{"formula": "AgTe", "sg": "Pnma", "xc": "r²SCAN-L", "E_f [eV per atom]": -0.06}